Simulation summary

gas-phase reaction Al(C2H5)Cl2 → AlHCl2 + C2H4
functional: CCSD(T)//PBE0-D3(BJ)
remark: the same calculation in ωB97M-V missed its lab check on main-group barriers
ΔH‡_298 (single step): 157.5 kJ/mol

gas-phase reaction In(Me-amd) + H2O → In(OH) + HMe-amd, Me-amd: N,N'-dimethylacetamidinato
functional: CCSD(T)//PBE0-D3(BJ)
remark: not checked against measurements; the saddle lies below the separated products; the reactants first form a complex; the barrier from the reactants' complex may be much higher
ΔH‡ (298 K), one step, relative to separated reactants: -21.1 kJ/mol

gas-phase reaction Al(CH3CH(CH2)CH3)2(iPr-amd) → Al(CH3CH(CH2)CH3)(iPr-amd)(CH3) + CH3CHCH2, iPr-amd: N,N'-diisopropylacetamidinate
functional: ωB97M(2)//PBE0-D3(BJ)
remark: the same calculation in ωB97M-V missed its lab check on main-group barriers
ΔH‡_298 (single step): 240.2 kJ/mol

gas-phase reaction NH3 + cyclo[OSiH2OSiH2] → NH2SiH2OSiH2OH, second reactant: a molecular model of a siloxane ring of two Si; surface modeled: silica
functional: CCSD(T)//ωB97X-D3(BJ)
remark: not checked against measurements
enthalpy of the singlet transition state relative to the separated reactants at 298 K: 41.7 kJ/mol

gas-phase oxidative addition Ir(EtCp) + CH3OH → IrH(CH3O)(EtCp)
functional: ωB97M-V//ωB97X-D3(BJ)
remark: this method missed its lab check on activation energies; strong spin-orbit coupling is left out
enthalpy of the singlet transition state relative to the separated reactants at 298 K: -64.7 kJ/mol

reaction InCl3(g) + SiHCl3(g) → In(SiCl3)Cl2(g) + HCl(g)
functional: PW6B95-D3(BJ)//ωB97X-D3(BJ)
remark: not checked against measurements
enthalpy of the singlet transition state relative to the separated reactants at 298 K: 142.5 kJ/mol

gas-phase reaction CH3CH2OH + cyclo[NHSiH2NHSiH2] → CH3CH2OSiH2NHSiH2NH2, second reactant: a molecular model of a silazane ring of two Si; surface modeled: silicon nitride
functional: CCSD(T)//ωB97X-D3(BJ)
remark: not checked against measurements; a structure keeps a stray imaginary mode
enthalpy of the singlet transition state relative to the separated reactants at 298 K: 32.6 kJ/mol

gas-phase reaction TiCp(OMe)3 + H2 → TiCpH(OMe)2 + MeOH
functional: ωB97M(2)//PBE0-D3(BJ)
remark: not checked against measurements
ΔH‡ (298 K), one step, relative to separated reactants: 144.5 kJ/mol

the gas-phase reaction MoOCl4 + SiF(OSiH3)3 → MoOCl3F + SiCl(OSiH3)3, second reactant: a molecular model of a fluoride; surface modeled: silica
functional: r2SCAN-D4//ωB97X-D3(BJ)
remark: not checked against measurements
enthalpy of the singlet transition state relative to the separated reactants at 298 K: 81.1 kJ/mol

the gas-phase reaction Si(OH)(OtBu)3 + H2O → Si(OH)2(OtBu)2 + tBuOH
functional: ωB97M(2)//PBE0-D3(BJ)
remark: not checked against measurements; the barrier from the reactants' complex may be much higher
ΔH‡ (298 K), one step, relative to separated reactants: 108.8 kJ/mol

gas-phase reaction TaI5 + SiH4 → TaHI4 + SiH3I
functional: ωB97M-V//PBE0-D3(BJ)
remark: not checked against measurements
ΔH‡ (298 K), one step, relative to separated reactants: 62.0 kJ/mol
apparent Gibbs free energy barrier of the single step at 298 K and 1 bar, relative to infinitely separated reactants: 104 kJ/mol
apparent Gibbs free energy barrier of the single step at 500 K and 1 bar, relative to infinitely separated reactants: 133 kJ/mol
apparent Gibbs free energy barrier of the single step at 700 K and 1 bar, relative to infinitely separated reactants: 163 kJ/mol

the gas-phase reaction WCp2H2 + NH3 → WCp2H(NH2) + H2
functional: PBE0-D3(BJ)
remark: not checked against measurements; the barrier from the reactants' complex may be much higher
ΔH‡ (298 K), one step, relative to separated reactants: 242.9 kJ/mol
single-step activation entropy from isolated reactants at T = 298 K, p = 1 bar: -140 J/(mol K)

gas-phase reaction Ti(nBu)Cl3 → TiHCl3 + C4H8, C4H8: 1-butene
functional: CCSD(T)//PBE0-D3(BJ)
remark: not checked against measurements; the saddle lies below the separated products
ΔH^‡(298 K), single step: 124.5 kJ/mol

gas-phase reaction SiCl3OCH(CH2N(CH3)2)(CH3) → CH3CHCHN(CH3)CH3 + SiCl3OH
functional: ωB97M-V//PBE0-D3(BJ)
remark: this method missed its lab check on main-group barriers
ΔH‡_298 (single step): 230.8 kJ/mol

the gas-phase reaction Ti(NMe2)3(OiPr) → Ti(NMe2)3(OH) + propene
functional: PBE0-D3(BJ)
remark: not checked against measurements
ΔH^‡(298 K), single step: 258.6 kJ/mol
one-step entropy change on activation at 298 K and 1 bar: 2 J/(mol K)

the gas-phase reaction PH2(OEt) → PH + EtOH
functional: ωB97M(2)//PBE0-D3(BJ)
remark: not checked against measurements; the products need a change of spin
ΔH^‡(298 K), single step: 266.8 kJ/mol

gas-phase reaction Al(CH3CH(CH3)O)(CH3)2 + HOSiH2OSiH2OH → Al(OSiH2OSiH2OH)(CH3CH(CH3)O)(CH3) + CH4, second reactant: a molecular model of a pair of neighbouring silanols; surface modeled: silica
functional: PBE0-D3(BJ)//ωB97X-D3(BJ)
remark: not checked against measurements; a proton relay through the neighboring OH wasn't searched, and can be far lower
enthalpy of the singlet transition state relative to the separated reactants at 298 K: -67.6 kJ/mol

the gas-phase reaction MoH2Cp2 + SiF(OSiH3)3 → MoHCp2F + SiH(OSiH3)3, second reactant: a molecular model of a fluoride; surface modeled: silica
functional: ωB97M-V//ωB97X-D3(BJ)
remark: not checked against measurements
enthalpy of the singlet transition state relative to the separated reactants at 298 K: 173.2 kJ/mol

the gas-phase oxidative addition Rh(MeCp) + H2O → RhH(MeCp)(OH)
functional: PBE0-D3(BJ)//ωB97X-D3(BJ)
remark: the same calculation in ωB97M-V missed its lab check on activation energies
ΔH‡(298 K) relative to separated reactants on the triplet surface: 34.8 kJ/mol

the gas-phase reaction AlH2(SiH3) → AlH + SiH4
functional: r2SCAN-D4//PBE0-D3(BJ)
remark: not checked against measurements
ΔH^‡(298 K), single step: 165.4 kJ/mol

gas-phase reaction SbMe3 + NH3 → SbMe2(NH2) + CH4
functional: PBE0-D3(BJ)
remark: not checked against measurements; the barrier from the reactants' complex may be much higher
ΔH‡ (298 K), one step, relative to separated reactants: 180.4 kJ/mol
single-step activation entropy from isolated reactants at T = 298 K, p = 1 bar: -136 J/(mol K)

abstraction reaction GeH4 + H → GeH3 + H2 in the gas phase
functional: PW6B95-D3(BJ)//ωB97X-D3(BJ)
remark: the same calculation in ωB97M-V missed its lab check on activation energies
activation enthalpy at 298 K relative to the separated reactants on the doublet surface: 0.9 kJ/mol

gas-phase reaction Pb(OMe)4 → PbH(OMe)3 + HCHO
functional: PBE0-D3(BJ)
remark: not checked against measurements
ΔH^‡(298 K), single step: 174.7 kJ/mol
one-step entropy change on activation at 298 K and 1 bar: -11 J/(mol K)

gas-phase reaction SiPh(OMe)3 + H2O → SiPh(OH)(OMe)2 + MeOH
functional: r2SCAN-D4//PBE0-D3(BJ)
remark: not checked against measurements; the barrier from the reactants' complex may be much higher
ΔH‡ (298 K), one step, relative to separated reactants: 82.2 kJ/mol

gas-phase reaction SiBr4 + NH3 → SiBr3(NH2) + HBr
functional: ωB97M-V//PBE0-D3(BJ) in PySCF
remark: not checked against measurements; the barrier from the reactants' complex may be much higher
ΔH‡ (298 K), one step, relative to separated reactants: 54.2 kJ/mol

gas-phase reaction SiMe3(NC4H8) + NH3 → SiMe3(NH2) + pyrrolidine, NC4H8: pyrrolidino
functional: PBE0-D3(BJ)
remark: not checked against measurements; the barrier from the reactants' complex may be much higher
ΔH‡ (298 K), one step, relative to separated reactants: 121.3 kJ/mol
single-step activation entropy from isolated reactants at T = 298 K, p = 1 bar: -167 J/(mol K)

gas-phase reaction Ge(nPr)4 → GeH(nPr)3 + propene
functional: ωB97M-V//PBE0-D3(BJ)
remark: not checked against measurements
ΔH^‡(298 K), single step: 356.2 kJ/mol
activation Gibbs energy ΔG‡ at 298 K and 1 bar for a single step: 357 kJ/mol
activation Gibbs energy ΔG‡ at 500 K and 1 bar for a single step: 355 kJ/mol
activation Gibbs energy ΔG‡ at 700 K and 1 bar for a single step: 352 kJ/mol

homogeneous gas reaction SiH2I2 + SiH3 → SiH2I + SiH3I (abstraction route)
functional: CCSD(T)//ωB97X-D3(BJ)
remark: the same calculation in ωB97M-V missed its lab check on activation energies; its basis overbinds saddles with such heavy atoms, so the barrier is probably too low
activation enthalpy at 298 K relative to the separated reactants on the doublet surface: 29.7 kJ/mol

gas-phase reaction AsH2(OiPr) → AsH2(OH) + propene
functional: ωB97M-V//PBE0-D3(BJ)
remark: not checked against measurements
ΔH^‡(298 K), single step: 250.5 kJ/mol
activation Gibbs energy ΔG‡ at 298 K and 1 bar for a single step: 247 kJ/mol
activation Gibbs energy ΔG‡ at 500 K and 1 bar for a single step: 246 kJ/mol
activation Gibbs energy ΔG‡ at 700 K and 1 bar for a single step: 244 kJ/mol

abstraction reaction NbCl5 + H → NbCl4 + HCl in the gas phase
functional: PW6B95-D3(BJ)//ωB97X-D3(BJ)
remark: the same calculation in ωB97M-V missed its lab check on activation energies
activation enthalpy at 298 K relative to the separated reactants on the doublet surface: 3.6 kJ/mol

ligand exchange between NbI5 and SiH3N(CH3)2 to give Nb(N(CH3)2)I4 and SiH3I in the gas phase
functional: r2SCAN-D4//ωB97X-D3(BJ)
remark: not checked against measurements
enthalpy of the singlet transition state relative to the separated reactants at 298 K: 58.2 kJ/mol

the gas-phase oxidative addition Pt(CH3)2(cod) + SiH4 → PtH(SiH3)(CH3)2(cod), cod: 1,5-cyclooctadiene
functional: PW6B95-D3(BJ)//ωB97X-D3(BJ)
remark: the same calculation in ωB97M-V missed its lab check on activation energies
enthalpy of the singlet transition state relative to the separated reactants at 298 K: 60.2 kJ/mol